Computed values

Formula & Symmetry & Case & Functional & V/N [Å³/atom] \\
\hline
Zr2Ta2C3 & C2/m & at 3 GPa & SevenNet-0 (machine-learned potential) & 14 \\